First-principles data

Task: estimate the PBEsol ΔSCF on r²SCAN+rVV10 geometries result for a surface Ir atom (bonded to 9 Ir, and to C and Ir of the adsorbate; 0.2 Å above the adsorbate-free surface's top heavy atom) beside intact adsorbed (1,5-cyclooctadiene)(ethylcyclopentadienyl)iridium on clean (111) surface of iridium (coverage 0.63 per nm²) (remark: its lab check passed, but had no case like this; partly dissociated, with a bond stretched by over 18%).
Answer: core-level Ir 4f7/2 binding energy (from the Fermi level, calibrated to one measured line) 60.51 eV and core-level Ir 4f7/2 binding-energy shift (relative to the substrate's own line) -0.30 eV